Q: What does r2SCAN molecular dynamics give for a knocked-on carbon atom in SiC (P6<sub>3</sub>mc) (4H polytype, PKA on one of the inequivalent sites with 4 Si nearest neighbors, 192-atom supercell at 0 K, recoil along [0.01 0.04 -0.05 1], 69° from the direction to a bonded neighbor, impact parameter 0.1 Å with the Si atom 3.1 Å ahead) (remark: not checked against measurements)?
A: The threshold displacement energy (for any lasting damage) is 64.5 eV and the threshold displacement energy (for a Frenkel pair, not necessarily of the struck atom) is 77.5 eV.

Q: What does r2SCAN molecular dynamics give for a knocked-on oxygen atom in Si<sub>2</sub>N<sub>2</sub>O (sinoite (c < b < a), bonded to 2 Si, 200-atom model, 0 K, kick ~3° from a bond line, into that neighbour, 3° from aiming at a bonded neighbour, 84° off c, trajectory line 0.1 Å from the Si atom 1.6 Å ahead) (remark: this method missed its lab check in oxides; the pseudopotentials are a few % off in the closest collision; a lower window of damage may have been missed)?
A: The threshold displacement energy (for any lasting damage) is 49.1 eV and the threshold displacement energy (for a Frenkel pair, not necessarily of the struck atom) is 49.1 eV.

Task: estimate the r2SCAN molecular dynamics result for a knocked-on indium atom in indium gallium arsenide InGaAs<sub>2</sub> (CuAu-ordered ZB, knock-on atom with 4 As neighbours, 144-atom box at 0 K, recoil direction [-0.52 -0.3 1], 24° off the nearest bond, undeflected path passing 1.1 Å from the As atom 2.4 Å ahead) (remark: not checked against measurements).
Answer: threshold displacement energy (for any lasting damage) 16.4 eV and threshold displacement energy (for a Frenkel pair, not necessarily of the struck atom) 16.4 eV

Q: What does r2SCAN molecular dynamics give for a knocked-on oxygen atom in indium gallium zinc oxide InGaZnO<sub>4</sub> (layered, Ga/Zn-ordered structure, axes b < a < c, bonded to 3 In and 1 Zn, 182-atom cell at 0 K, kicked along [0.04 1 0.49], 31° from pointing at a bonded neighbour, on a line that passes 1.1 Å from the O atom 2.6 Å ahead) (remark: this method missed its lab check in oxides; may be off, as a trajectory didn't conserve energy well)?
A: The threshold displacement energy (for any lasting damage) is 19.7 eV and the threshold displacement energy (for a Frenkel pair, not necessarily of the struck atom) is 19.7 eV.

Task: estimate the r2SCAN molecular dynamics result for a knocked-on silicon atom in SiO<sub>2</sub> (α-quartz phase, primary knock-on atom with 4 bonds to O, 180 atoms, T = 0 K, initial velocity along [0.27 -1 0.73 -0.64] at 49° to one of its bond vectors, aimed 1.2 Å off the O atom 3.3 Å ahead) (remark: this method missed its lab check in oxides; may depend on what counts as a vacant site).
Answer: threshold displacement energy (for a Frenkel pair, not necessarily of the struck atom) 53.8 eV

Q: What does r2SCAN molecular dynamics give for a knocked-on oxygen atom in hafnium oxide HfO<sub>2</sub> (monoclinic P2_1/c baddeleyite structure with a < b < c and β = 99°, CN = 3 (Hf), 192-atom cell, 0 K, knock-on direction [0.56 1 0.7], 55° off aiming at a bonded neighbour, line of flight 0.8 Å from the O atom 2.7 Å in front) (remark: this method missed its lab check in oxides)?
A: The threshold displacement energy (for any lasting damage) is 34.2 eV and the threshold displacement energy (for a Frenkel pair, not necessarily of the struck atom) is 34.2 eV.